{"formula": "amorphous InGaZnO4 cooled from the melt at 3 K/ps", "case": "Zn atom (bonded to 4 O and 1 H; to 4 O without the defect; 1.78 Å from the defect) at interstitial H (charge -1; as H on metal; nearest metals Ga at 1.7 Å, Zn at 1.8 Å, Ga at 2.5 Å, In at 2.9 Å and In at 3.2 Å)", "xc": "r²SCAN", "remark": "not checked against measurements; a learned potential made the glass; usually not the lowest form at this charge; without the cell's charged background, about 0.2 eV higher per unit of positive charge; with the core hole its sign may differ", "initial-state Zn 1s binding-energy shift (relative to its element's mean in the defect-free film) [eV]": -0.31, "initial-state Zn 1s binding-energy shift (relative to the same atom without the defect) [eV]": -0.19}